When BaTiO3/Ba0.5Sr0.5HfO3 on SrZr0.5Sn0.5O3(001) is calculated with a dielectric-dependent hybrid+SOC (remark: this method failed a lab check: barrier for electrons), the electron barrier from the first layer into the second is 2.14 eV.

When the a-Al0.9Si0.1O1.55/4H-SiC insulator-semiconductor interface is calculated with r2SCAN with hybrid band edges (remark: a learned potential made the glass), the hole barrier is 3.15 eV.

We ran r2SCAN+rVV10 with HSE06 band edges on KNO3(11-20)/hexagonal MoTe2(0001) and found that its valence offset (film less substrate) is -2.72 eV and its conduction offset (film less substrate) is 1.12 eV.

We ran DFT-r2SCAN on Sb on Ga2AsP(001) and found that its interface energy is 0.683 J/m².